When (1,3-cyclohexadiene)(p-cymene)ruthenium adsorbed on amorphous HfO$_{2}$ surface bearing 6.7 OH groups per nm² (surface cell area 1.19 nm²) is calculated with ωB97M-V//r2SCAN+rVV10 (remark: not checked against measurements; one patch of a glass that a learned potential made), the adsorption energy for molecular (undissociated) adsorption, negative if favorable is -1.61 eV.
When the mean line of the regular In atoms inside the In0.5Ga0.5As in a stack of Al2O3 on cation-terminated In0.5Ga0.5As(001) is calculated with r2SCAN ΔSCF on HSE06 geometries (remark: one small model of the interface; the alloy is an ordered stand-in), the In 3d core-electron binding energy shift (ΔCEBE) from gas-phase InCl$_{3}$ (vacuum-level reference) to the solid (In$_{0.5}$Ga$_{0.5}$As VBM reference) is -9.23 eV.
When one Se atom on free-standing pristine monolayer h-BN is calculated with HSE06-D3(BJ) on r2SCAN+rVV10 geometries (remark: barely checked against measurements), the binding energy at the most stable site (relative to the free atom, positive if bound) is 0.48 eV.
We ran HSE06 on missing oxygen atom in amorphous In-Ga-Zn oxide with In, Ga and Zn in the atomic ratio 1:3:2 (avg. of 5 O sites, NN = 1 In + 1 Ga + 1 Zn) (remark: a learned potential made the glass; not checked against measurements) and found that its lowest single-step vacancy migration energy, charge state +2 is 0.62 eV.
We ran CCSD(T)//ωB97X-D3(BJ) on the gas-phase dissociative ionization e⁻ + PMe2(iPr) → PMe(iPr)⁺ + CH3 + 2 e⁻ (remark: not checked against measurements) and found that its 0 K thermochemical limit for the reaction is 10.55 eV.
We ran rev-vdW-DF2 on AlI adsorbed on Al-terminated Al3Ta(110) (remark: the surface itself rearranges; some starts fell apart, so it may be short-lived) and found that its adsorption-induced change in zero-point energy is 0.04 eV, its change in work function due to adsorption of one adsorbate per 1.4 nm² is 0.17 eV and its largest harmonic frequency of the adsorbed species is 349 1/cm.
When the Gd$_{\mathrm{Ti}}$ defect in rutile (titania) (atoms exchanged with reservoirs of the pure elements) is calculated with HSE06 (remark: a hybrid suits this metal reservoir poorly; the guest's 4f shell is frozen; not checked against measurements), the defect formation energy with E$_{F}$ halfway between the VBM and CBM is 1.42 eV, the stable charge state q at midgap E$_{F}$ is -1 e, the formation energy in the +1 charge state with the Fermi level at the valence band maximum is 1.57 eV and the formation energy in the -1 charge state with the Fermi level at the valence band maximum is 3.12 eV.
We ran rev-vdW-DF2 on an ordered monolayer of the thiol C6HF5S (R-SH → RS* + H*, R = pentafluorophenyl, H* on a surface anion) on alpha-phase Al$_{2}$O$_{3}$ with a clean exposed (0001) plane (coverage 2.56 molecules nm⁻², 1 per surface cell) (remark: this kind of calculation missed its lab check; such changes were mostly too negative) and found that its Φ$_{coated}$ − Φ$_{uncoated}$ (step in E$_{vac}$ at zero band bending) is 0.60 eV.
We ran B3LYP-D4/C-PCM with no outer waters on the monocation [FeF(H$_{2}$O)$_{5}$]⁺ in water solution (six-coordinate octahedral, quintet spin state) and found that its highest harmonic frequency is 3834 1/cm.
When the etch step *RuBr + *Br → RuBr2(g) (the Ru is an adatom, and takes Br from the terrace) on Br-covered Ru(0001) (1.0 Br atoms per nm² on the terrace) (1.01 nm² supercell) is calculated with RPBE//r2SCAN+rVV10 (remark: not checked against measurements; the open-shell product is less sure), the ΔE$_{des}$ of the gaseous product is 3.78 eV.
We ran transition-state theory on ωB97M-V//r2SCAN+rVV10 on the reaction O-H* + Ru(acac)2(CO)2 → O-Ru(acac)(CO)2* + Hacac (Ru(acac)2(CO)2 = bis(acetylacetonato)dicarbonylruthenium) at a full inhibitor layer of acetic acid (bound by AcOH + OH* → C2H3O2* + H2O; 3.4 per nm²), less one molecule per cell, on amorphous SiO$_{2}$ surface bearing 4.1 OH groups per nm² (cell footprint 1.45 nm², gas pressure set to 10 Pa) (remark: not checked against measurements; one patch of a glass that a learned potential made; the slab has a lower form; with estimated vibrations) and found that its Arrhenius parameter E$_{a}$ for the rate constant from the adsorbed state at 250 °C is 1.26 eV, its log k (base 10, k in s⁻¹) for the surface reaction from the adsorbed state at 250 °C is -0.8, its log10(k_−1/s⁻¹) for the reverse step at 250 °C is 5.9, its Arrhenius activation energy for desorption of the gaseous product at 250 °C is 1.14 eV, its log10 k in s⁻¹ for the product desorption step at 250 °C is 7.9 and its log10 of the reaction probability at 250 °C is -10.4.
We ran rev-vdW-DF2 on Ir(cyclo[CCHCHCHCH])(C2H4)2 adsorbed on Al/Ir-terminated IrAl(110) and found that its smallest bond length between Ir of the adsorbate and Al of the surface is 2.45 Å, its nearest-neighbor distance from adsorbate Ir to surface Ir is 2.73 Å, its smallest bond length between C of the adsorbate and Ir of the surface is 2.17 Å, its smallest bond length between C of the adsorbate and Al of the surface is 2.09 Å, its maximum Ir-C bond length within the adsorbate is 2.23 Å and its longest C–C bond in the adsorbed species is 1.50 Å.
When the Ru monomer on Cu(111) with a quarter of the first-layer atoms replaced by Zr is calculated with PBEsol (remark: not checked against measurements; the adatom is metastable, as it's lower once it enters or rearranges the surface; the added element's arrangement is assumed), the lowest-barrier direction's hop activation energy is 0.336 eV and the surface exchange barrier is 0.675 eV.
We ran G0W0 from r2SCAN + r2SCAN relaxation energies on the Co$_{\mathrm{i}}$ defect in 3C-carborundum (F-43m) (remark: a lower state may be missing; less sure for a partly filled d or f shell; a charge may not be stable; an unsure finite-size correction; not converged with the cell's size; not checked against measurements) and found that its E(+3/+2) - E$_{VBM}$ is 0.20 eV.
When the Ag$_{\mathrm{Ga}}$ defect in wurtzite gallium(III) nitride (defect charge -2, concentration 1e20 cm⁻³, carrier-phonon scattering not included) is calculated with HSE06 (partly with r2SCAN force constants) + T-matrix and Boltzmann transport (remark: the same calculation in r2SCAN missed its lab check on dopants that give free carriers; the defect's scattering is probably a little low), the mean phonon-defect scattering rate τ⁻¹ at a frequency of 1 THz is 0.15 ns⁻¹, the mean phonon-defect scattering rate τ⁻¹ at a frequency of 1.5 THz is 1.3 ns⁻¹, the mean phonon-defect scattering rate τ⁻¹ at a frequency of 2 THz is 31 ns⁻¹, the mean phonon-defect scattering rate τ⁻¹ at a frequency of 3 THz is 59 ns⁻¹, the mean phonon-defect scattering rate τ⁻¹ at a frequency of 4 THz is 55 ns⁻¹ and the mean phonon-defect scattering rate τ⁻¹ at a frequency of 6 THz is 77 ns⁻¹.
When the reaction MoO2Cl2 → MoO2Cl* + Cl* at a full inhibitor layer of butylamine (bound by BuNH2 → C4H10N* + ½ H2; 5.9 per nm²) on bare (110) face of molybdenum (surface cell area 1.54 nm²) is calculated with rev-vdW-DF2//r2SCAN+rVV10 (remark: not checked against measurements; the inhibitors move aside, over an unknown barrier), the reaction energy to the adsorbed products, relative to the separated reactants is -2.33 eV.
We ran HSE06//r2SCAN+rVV10 on the reaction H(g) → H(surface) on initially bare Ge(100), with buckled dimers (p(2×2)), after adsorbing 12.5 H per nm² (1.28 nm² cell) (remark: r2SCAN+rVV10 missed its lab check on metals; a rebuilt layer, which a real surface needn't reach) and found that its mean energy change of the reaction on going from zero to this coverage is -2.54 eV.
When the reaction Y-O + H2O → Y-OH + H-O of one molecule with one Y-O bond in glassy Y$_{2}$Si$_{2}$O$_{7}$ (at one 2.32 Å bond picked for a low transition state, with the attacked Y bonded to 8 O, and the leaving O to 1 Si and 2 Y at angles of 100° and 163° to the bond, in the product) is calculated with r2SCAN+rVV10 (remark: a learned potential made the glass; other bonds change too; the attacked bond doesn't fully break), the Y–O distance for the scissile bond (attacked to departing atom) is 2.56 Å, the separation between the Y under attack and the incoming molecule's O is 2.19 Å, the separation between the incoming molecule's O and the transferred H is 2.58 Å and the r(leaving O···transferred H) is 0.98 Å.
When the Ti$_{\mathrm{i}}$ defect in cubic boron nitride (lowest-energy structure on the migration pathway) is calculated with PBEsol (remark: a rival form or path lies close; not checked against measurements), the Ω$_{rel}$ for q = +2 with E$_{F}$ at the valence-band maximum is 19.1 Å³ and the trace of the relaxation volume tensor for q = +2, E$_{F}$ at the CBM is 20.0 Å³.
When Si on Se's site in 2H-WSe2 (P63/mmc) (with the pure elements as reservoirs) is calculated with rev-vdW-DF2 with HSE06 band edges (remark: not checked against measurements), the defect formation energy with E$_{F}$ halfway between the VBM and CBM is 2.73 eV and the stable charge state q at midgap E$_{F}$ is -1 e.
We ran B2GP-PLYP-D3(BJ)//ωB97X-D3(BJ) on gaseous Ir(hfac)(CO) (name: carbonyl(hexafluoroacetylacetonato)iridium) (remark: not checked against measurements; spin-contaminated) and found that its EA_vert is 1.70 eV.
We ran RPBE on r2SCAN geometries on the recoil ejection of SiF3 from the surface of H/Si$_{0.5}$Ge$_{0.5}$(100)-(2×1) (1 H per dimer atom) + HF (3.3 nm⁻²) (center-of-mass impulse on SiF$_{3}$ along the outward normal, with its Si atom 1.40 Å below the highest atom and 1 Si-Ge bond to the substrate, cell area 1.22 nm², T = 0 K) (remark: not checked against measurements) and found that its unrelaxed removal energy of neutral SiF$_{3}$ (all atoms fixed) is 2.53 eV.
We ran ωB97M-V/SMD//B3LYP-D4 on the fourth intermediate in the aqueous cleavage of the Zr-O bond of Zr(OH)3-OZr(OH)3 (a cluster model of ZrO2) by HF2⁻ (3 further explicit waters, etchant at 1 mol/L, a path on which the metal first binds the new group; at this point: with the bond whole and a new group other than water on the metal) and found that its bond order (Wiberg) of the Zr–O linkage to the departing fragment is 0.19, its intrinsic atomic orbital (IAO) charge on the Zr center is 1.75 e and its partial charge on the leaving oxygen from intrinsic atomic orbital analysis is -0.69 e.
We ran ωB97M-V//PBE0-D3(BJ) on the gas-phase reaction MoO2I2 + SiH4 → MoO2HI + SiH3I (remark: not checked against measurements) and found that its ΔH$_{rxn}$ at 298 K is 54.4 kJ mol⁻¹, its free energy change ΔG for the reaction at 298 K, 1 bar is 47 kJ mol⁻¹, its free energy change ΔG for the reaction at 500 K, 1 bar is 40 kJ mol⁻¹ and its free energy change ΔG for the reaction at 700 K, 1 bar is 34 kJ mol⁻¹.
We ran r2SCAN+rVV10 on rescaled r2SCAN geometries on O trapped at a vacancy of Ta in Ta2N (P-31m) (remark: not checked against measurements) and found that its log₁₀ c$_{v}$ for 50% O trapping at 100 °C (c$_{v}$ in vacancies per host atom) is -21.5, its log₁₀ c$_{v}$ for 50% O trapping at 400 °C (c$_{v}$ in vacancies per host atom) is -12.3 and its log₁₀ c$_{v}$ for 50% O trapping at 800 °C (c$_{v}$ in vacancies per host atom) is -7.9.
We ran PBEsol on ruthenium monoaluminide (Pm-3m) (under (001)[100] shear, all other stress components relaxed) (remark: past the first instability in r2SCAN) and found that its true shear stress τ at γ = 30.6% is 23.1 GPa and its true shear stress τ at γ = 31.5% is 22.1 GPa.
When the insertion Ga(CH$_{3}$)$_{3}$(g) + SiF$_{2}$(g) → Ga(SiF$_{2}$CH$_{3}$)(CH$_{3}$)$_{2}$(g) is calculated with CCSD(T)//ωB97X-D3(BJ), the Δ$_{r}$H(298 K) is -153.2 kJ mol⁻¹.
We ran B2GP-PLYP-D3(BJ)//ωB97X-D3(BJ) on the gas-phase ion-pair formation e⁻ + YMe → Y⁺ + CH3⁻ + e⁻ (remark: not checked against measurements; a ground state's spin is unsure) and found that its 0 K thermochemical limit for the reaction is 9.02 eV.
We ran rev-vdW-DF2 on O-precovered Ir(111) (7.8 O per nm²) with adsorbed NH$_{3}$ (supercell area of 1.03 nm²) and found that its adsorbate net charge from Bader charge analysis is 0.27 e, its work function change upon adsorption, ΔΦ is -0.92 eV and its largest harmonic frequency of the adsorbed species is 3406 1/cm.
We ran B2GP-PLYP-D3(BJ)//ωB97X-D3(BJ) on the removal of NH2 from gaseous AlCl2(NH2) to leave AlCl2 (remark: not checked against measurements) and found that its bond dissociation energy at 0 K is 4.54 eV.
We ran LC-ωPBE-D3(BJ)/SMD//B3LYP-D4 on Ge–Ge bond scission by HF$_{2}$⁻ in water for the germanium model cluster GeHF$_{2}$–GeH$_{3}$ (associative pathway, 3 additional explicit waters, etchant concentration 1 mol/L) (remark: this method missed its lab check; the change with temperature is unreliable; B3LYP-D4 and ωB97M-V disagree, so the saddle may be misplaced; ωB97M-V's barriers for Ge and SiGe are far above those from measured etch rates) and found that its base-10 logarithm of the per-bond Eyring rate in s⁻¹ at 80 °C and an etchant concentration of 1 mol L⁻¹ is -11.5.
When an O atom (bonded to 3 Ga at 1.80 to 1.95 Å) in amorphous InGaZnO4 of low density (5.53 g/cm³) (defect-free, quenched sample 7) is calculated with HSE06 on r2SCAN geometries (remark: such values missed their lab check; a learned potential made the glass), the C_Q (e²qQ/h) of ¹⁷O is 4.91 MHz.